compound, space group, system, theory, remark, highest phonon wavenumber at q = 0 (without LO–TO splitting) [cm-1]
cesium magnesium iodide CsMgI3, P63/mmc, -, r²SCAN, without LO-TO splitting, 267
cobalt aluminum silicide Co2Al2Si, P-3m1, uniaxial strain ε = +1% along [0001], MACE-MPA-0 (machine-learned potential), without LO-TO splitting, 344
intermetallic ScZrRhCu, F-43m, -, PBEsol, without LO-TO splitting, 232
Hf1 S3 Se5 Sn3, P3m1, uniaxial strain ε = +1% along [11-20], rVV10, without LO-TO splitting, 295